formula  space group  case  functional  remark  result
Nb2CAs MAX phase  P6_3/mmc, No. 194  substitutional B on the C site, 25% B  SCAN  -  density of states within about 0.4 eV of the Fermi level 0.298 states/eV per atom
V2AlC MAX phase  -  (10-10) slab, 5.0 Å film  LDA  doubtful  density of states within about 0.2 eV of the Fermi level 0.700 states/eV per atom